Cu2ZrTe2Se (C2/m, monoclinic) / r2SCAN / imaginary part of the interband dielectric function at 3 eV 9.3 / imaginary part of the interband dielectric function at 5 eV 8.0
barium rhenium oxide BaReO4 (I41/a, tetragonal) / r2SCAN / V_zz at the Ba nucleus -2.48 ×10²¹ V/m² / barium electric field gradient (EFG) asymmetry parameter 0.03 / absolute value of eQV_zz/h at the barium nucleus 14.2 MHz / highest-frequency Ba NQR line 7.09 MHz / V_zz at the Re nucleus 6.26 ×10²¹ V/m² / rhenium electric field gradient (EFG) asymmetry parameter 0.01
intermetallic RuBi4 (P4/nbm, tetragonal) / r²SCAN+rVV10 / reflectance (λ = 450 nm) 61 % / reflectance (λ = 550 nm) 56 % / reflectance (λ = 633 nm) 56 % / reflectance (λ = 650 nm) 56 %
intermetallic SrCaMg (P4/nmm, tetragonal) / r2SCAN / Sr 4d partial density of states at the Fermi level per eV per Sr atom 1.08 / Ca 3d partial density of states at the Fermi level per eV per Ca atom 0.79
intermetallic Au7Ga5 (P-1, triclinic) / r2SCAN / 5d orbital population per Au atom (occupied states) 9.6 / band center ε_5d − E_F of occupied Au states -4.83 eV / 4s orbital population per Ga atom (occupied states) 1.3 / band center ε_4s − E_F of occupied Ga states -6.38 eV / 4p orbital population per Ga atom (occupied states) 2.2 / band center ε_4p − E_F of occupied Ga states -4.35 eV
LiLu(CN2)2 (Pbcn, orthorhombic) / r2SCAN / average volume per atom 12.5 Å³/atom
cobalt manganese oxide CoMn4O8 (R-3m, rhombohedral) / r²SCAN+U / magnetic moment 0.85 μB/atom
Rb2MoSe4 (Pnma) / r²SCAN+rVV10 / conduction-band effective mass 0.98 m0